DFT results

AgZnPS4 in I-4
functional: PBEsol
Debye temperature Θ_D from the average sound velocity: 261.8 K